Compound; Functional; Remark; Result
single Rh atom adsorbed at the B step edge (triangular microfacet) of Pd(111); transition-state theory on RPBE with PBEsol's prefactor; "the same calculation in r2SCAN+rVV10 missed its lab check on barriers; the adatom is metastable, as it's lower once it enters or rearranges the surface; the slab's magnetism may be an artefact; only a scale, as the barrier is under 3 kT"; "rate constant k(100 °C) per path for terrace hops 1.7e+11 s⁻¹; rate constant k(250 °C) per path for terrace hops 3.6e+11 s⁻¹; rate constant k(400 °C) per path for terrace hops 5.4e+11 s⁻¹"
a single Bi adatom at a close-packed step of Ag(100); transition-state theory on r2SCAN+rVV10; this method missed its lab check on barriers; "rate constant k(25 °C) per path for terrace hops 5.7 s⁻¹; rate constant k(100 °C) per path for terrace hops 1100 s⁻¹; rate constant k(250 °C) per path for terrace hops 480000 s⁻¹; rate constant k(400 °C) per path for terrace hops 1.4e+07 s⁻¹"
a single Nb adatom at an A step (with a square microfacet) of Cu(111); transition-state theory on PBEsol with r2SCAN+rVV10's prefactor; "the same calculation in r2SCAN+rVV10 missed its lab check on barriers; the adatom is metastable, as it's lower once it enters or rearranges the surface; only a scale, as the barrier is under 3 kT"; "rate constant k(25 °C) per path for terrace hops 2.5e+11 s⁻¹; rate constant k(100 °C) per path for terrace hops 3.6e+11 s⁻¹; rate constant k(250 °C) per path for terrace hops 5.6e+11 s⁻¹; rate constant k(400 °C) per path for terrace hops 7.1e+11 s⁻¹"
Ta/Nb(110), single adatom at a close-packed step; transition-state theory on RPBE with PBEsol's prefactor; "the same calculation in r2SCAN+rVV10 missed its lab check on barriers; the slab's magnetism may be an artefact"; "rate constant k(25 °C) per path for terrace hops 3.4e+06 s⁻¹; rate constant k(100 °C) per path for terrace hops 4.4e+07 s⁻¹; rate constant k(250 °C) per path for terrace hops 8.2e+08 s⁻¹; rate constant k(400 °C) per path for terrace hops 4.1e+09 s⁻¹"